First-principles data

oxygen vacancy with 2 neighboring O replaced by 2 N near the interface between amorphous SiO2 and amorphous InGaZnO4 (model 2), in the amorphous InGaZnO4, 2.3 Å away from interface 1 by HISS (remark: one site in one model; shallow levels aren't counted; involves a charge at which two N have bonded as N2 or its anion; the defect moves or rebonds away from this site; includes a wider rearrangement of the stack; its depth differs with its charge) => preferred charge state for a Fermi level at the valence band top of amorphous InGaZnO4 6 e